formula, functional, remark, result
a single Cu adatom on Al(111) with Ru in a quarter of its top layer, RPBE, "not checked against measurements; a lower site was missed; a lower site may have been missed; the adatom is metastable, as it's lower once it enters or rearranges the surface; the adatom is partly embedded, or the surface buckles under it; the added element's arrangement is assumed", hopping diffusion barrier E_hop along the lowest-barrier direction 0.212 eV; Ea for exchange with a surface atom 0.000 eV
a single Ir adatom on Pt(111), RPBE, the same calculation in r2SCAN+rVV10 missed its lab check on barriers, hopping diffusion barrier E_hop along the lowest-barrier direction 0.362 eV; Ea for exchange with a surface atom 0.934 eV
single Co adatom on the Ta(110) surface whose outermost layer is one-quarter Pd, r2SCAN+rVV10, not checked against measurements; functionals disagree on its spin; the added element's arrangement is assumed, hopping diffusion barrier E_hop along the lowest-barrier direction 0.700 eV
single Co adatom on the Cu(111) surface whose outermost layer is one-quarter Mg, RPBE, not checked against measurements; the added element's arrangement is assumed, hopping diffusion barrier E_hop along the lowest-barrier direction 0.619 eV; Ea for exchange with a surface atom 0.611 eV
individual Cr atom on the (0001) surface of Ru, PBEsol, the same calculation in r2SCAN+rVV10 missed its lab check on barriers; the saddle is unconfirmed; functionals disagree on its spin, hopping diffusion barrier E_hop along the lowest-barrier direction 0.440 eV
Nb adatom on Nb(100), PBEsol, the same calculation in r2SCAN+rVV10 missed its lab check on barriers, hopping diffusion barrier E_hop along the lowest-barrier direction 0.876 eV
individual Pb atom on the (111) surface of Ag, RPBE, the same calculation in r2SCAN+rVV10 missed its lab check on barriers, hopping diffusion barrier E_hop along the lowest-barrier direction 0.034 eV